Simulation summary

With DFT-LDA, we obtain for tetragonal TaCoAl₂(110) (space group P4/mmm, No. 123) (12.0 Å thick film) a total magnetic moment per atom of 0.05 Bohr magnetons per atom.
Calculations on monoclinic WGeAs(110) (space group C2/m, No. 12) (12.1 Å thick film) with BEEF-vdW (remark: doubtful: it includes the strain energy of another functional's geometry) yield a surface formation energy of 1.46 J/m2.
With r2SCAN meta-GGA, we obtain for tetragonal SrPdCuGe₂(100) (space group I-4m2, No. 119) (4.3 Å thick film) an average distance from each atom to its closest neighbor of 2.546 angstrom, a slab thickness between the outermost nuclei of 2.874 angstrom and a separation of the closest pair of atoms of 2.453 angstrom.
Calculations on the (101) surface of rutile WO2 (space group P42/mnm) (7.1 Å film) with DFT (PBEsol) yield an electron work function of 3.78 eV. Measurements on WO2 (P21/c) find a work function of 4.95 eV.
With HSE06 hybrid DFT, we obtain for Ge_P (site 1 of 2) in monoclinic Al₂NP (space group Cm, No. 8) (1 of 8 replaced) (remark: doubtful: a missing or small moment may come from starting with too little spin, or none) a computed largest gap near EF of 0.696 eV, a total magnetization of the cell of 0.000 Bohr magnetons and a maximum site-projected spin moment of 0.000 Bohr magnetons.
With r2SCAN meta-GGA, we obtain for the (110) surface of Y2CoZn (space group Fm-3m) (9.6 Å film) an average distance from each atom to its closest neighbor of 2.750 angstrom, a slab thickness between the outermost nuclei of 7.468 angstrom and a separation of the closest pair of atoms of 2.609 angstrom.
With MS0, we obtain for orthorhombic AgTlS (space group Pnma, No. 62) a computed smallest valence-to-conduction band gap at the same k-point of 0.420 eV.
Calculations on In_Pt (site 2 of 2) in trigonal TiPt₂S₅Se (space group P3m1, No. 156) (In doping level: 25%) with rVV10 yield a density of electronic states g(E) within roughly 0.4 eV on either side of the Fermi level of 0.349 states/eV per atom.
Calculations on orthorhombic Cs₂RuF₂I₂Br₂ (space group Fmmm, No. 69) with optB88-vdW (remark: doubtful: it includes the strain energy of another functional's geometry) yield a formation energy referenced to the I4/mmm phases of Cs₂RuF₂Br₄ and Cs₂RuF₂I₄ of -5.579 meV atom⁻¹.
With HSE06 hybrid DFT, we obtain for neutral V_Al (site 2 of 4) in monoclinic In₂Al₄P₅Sb (space group Cm, No. 8) (supercell size: 36 atoms) (remark: doubtful) a computed largest gap near EF of 0.633 eV.
Calculations on CsCl-type NpAs(110) (space group Pm-3m, No. 221) (9.7 Å thick film) with PBEsol+SOC yield an electron work function of 3.83 eV.
Calculations on InGa4P2N2Sb (space group Imm2) with r2SCAN meta-GGA (remark: doubtful: the cell and its end members may not have kept one structure) yield a formation energy referenced to the Imm2 phases of InGa₄P₄Sb and InGa₄N₄Sb of 127.2 meV atom⁻¹.
With r2SCAN meta-GGA, we obtain for tetragonal Ca₄SnP(101) (space group P4/mmm, No. 123) (12.3 Å thick film) a density of electronic states g(E) within roughly 0.2 eV on either side of the Fermi level of 0.485 states/eV per atom.
Calculations on neutral Oᵢ in monoclinic HfTi₃VN₅ (space group Cm, No. 8) (supercell size: 30 atoms) with HSE06 hybrid DFT yield a density of electronic states g(E) within roughly 0.4 eV on either side of the Fermi level of 0.246 states/eV per atom.
With mTASK, we obtain for Si_As in tetragonal NaAg₂AsO₄ (space group I-42m, No. 121) (1 of 4 replaced) a total magnetization of the cell of 1 Bohr magnetons and a maximum site-projected spin moment of 0.110 Bohr magnetons.
With DFT-LDA, we obtain for a neutral Zn-on-Sb antisite in Zn2BiSbO6 (space group R-3) (40-atom cell, from the pure elements) (remark: doubtful: it includes the strain energy of another functional's geometry) a formation enthalpy of 4.22 eV.